DFT results

1. B4 ZnO, Cu_Zn, charge +1, spin 1, about C1 symmetry, nucleus: Cu with 4 O at 1.88 to 1.91 Å, part of the defect and with the most spin: HSE06 (remark: transition-metal guests' couplings missed their lab check; much of the isotropic part may be the PAW potential's error; the orbital term is left out, and may be large) copper-63 isotropic hyperfine parameter -285 MHz